Simulation summary

Within ωB97M-V//PBE0-D3(BJ), the gas-phase reaction LiH → Li + H (remark: not checked against measurements) is found to have a ΔH_diss(298 K) of the bond of 247.4 kJ mol⁻¹, a Gibbs free energy of reaction at 298 K and 1 bar of 223 kJ mol⁻¹, a Gibbs free energy of reaction at 500 K and 1 bar of 205 kJ mol⁻¹ and a Gibbs free energy of reaction at 700 K and 1 bar of 187 kJ mol⁻¹.